Computed values

| compound | space group | functional | atomic volume [Å³ per atom] |
|---|---|---|---|
| rhombohedral PZT (Pb4Zr3TiO12) | R3c | r2SCAN | 14.2 |